First-principles data

With r²SCAN, we obtain for Mg₂PdPt₉ [#123] an atomic volume of 15 Å3/atom.
With r²SCAN, we obtain for CrAuSn₄ [#124] an average partial charge on chromium by Bader partitioning of 0.32 e, an average partial charge on gold by Bader partitioning of -0.62 e and an average partial charge on tin by Bader partitioning of 0.07 e.